DFT results

Calculations on GdAgO (space group P4/nmm, no. 129) with HISS yield a net magnetic moment of 2.34 μB per atom.

With HISS, we obtain for HfPdAl2 (space group P4/mmm, no. 123) (at the lattice parameters of HfPdGa2) a lowest optical phonon at the zone centre (negative if imaginary) of 115.0 cm⁻¹.

Calculations on LaAl2Si2 (space group P-3m1, no. 164) with DFT-PBEsol yield a resistivity from phonons at 300 K (in the basal plane) of 13.84 μΩ cm, a resistivity from phonons at 300 K (along c) of 65.72 μΩ cm, an electron-phonon coupling constant λ of 0.310 and an electrons' mean free path at 300 K of 9.418 nm.

Calculations on Pb4SSe2Te (space group R3m, no. 160) ((11-20) in-plane biaxial strain of +3%, no out-of-plane cell relaxation) with DFT-PBEsol yield an energy relative to the unstrained cell of 17.34 meV/atom and a mean in-plane stress, positive in tension of 2.738 GPa.